Computed values

Crystal; Space group; Case; Method; Computed Eg [eV]; experiment
InKP2S7; C2, no. 5; -; HSE06@PBE; 3.12; -
indium orthovanadate (InVO4); Cmmm, no. 65; constrained to the GaVO4 lattice; DFT-LDA; 0.81; -
zinc-blende gallium(III) nitride; -; under uniaxial strain of +0.8% in the [001] direction; HSE; 2.75; unstrained GaN (zincblende, F-43m): band gap = 3.3 eV (0 K)
TaRu3; R-3m; -; DFT-LDA; 0.00; -